crystal & symmetry & case & theory & remark & isotropic ¹⁹⁵Pt hyperfine coupling constant A$_{iso}$ [MHz] \\
\hline
3C-SiC & F-43m & platinum replacing silicon (PtSi), 3C polytype, charge -1, spin 3/2, about Td symmetry, nucleus: Pt with 4 C at 2.07 Å, part of the defect and with the most spin & hybrid DFT (HSE06) & transition-metal guests' couplings missed their lab check; much of the isotropic part may be the PAW potential's error; the orbital term is left out, and may be large & -496 \\
c-Si & - & platinum–sulfur defect pair (PtSi–SSi), charge 0, spin 1, about C3v symmetry, nucleus: Pt with 3 Si at 2.32 to 2.33 Å and 1 S at 2.42 Å, part of the defect and with the most spin & hybrid DFT (HSE06) & transition-metal guests' couplings missed their lab check; the ground state is unsure; sensitive to the k-mesh; much of the isotropic part may be the PAW potential's error; rough, as it's sensitive to the k-mesh; the orbital term is left out, and may be large & -310 \\